Calculated properties

La2Ir4RhGe3 (space group C222), silver replacing iridium (site 1 of 3), 1 in 12
functional: r²SCAN-L
remark: doubtful: it includes the strain energy of another functional's geometry
substitution energy: 1.6 eV

Mg2CoAl3 (space group P63/mmc), neutral aluminum vacancy, 36-atom cell
functional: r2SCAN
mean outward shift of the defect site's first shell of neighbours: -0.005 Å
largest shift of a host atom: 0.233 Å

CsTaP2O8 (space group C2/m), chlorine replacing oxygen (site 2 of 3), 1 in 24
functional: HSE06
remark: doubtful: a hybrid seldom loses a moment, so this one has probably kept a false state from its start
calculated widest gap near the Fermi level: 5.012 eV
calculated gap between filled and empty levels: 0.000 eV
net spin moment of the cell: 0.000 μB
largest spin moment on one atom: 0.000 μB

Ga2B5P6Sb (space group R3m)
functional: r2SCAN
lattice constant a: 3.463 Å
lattice constant c: 60.26 Å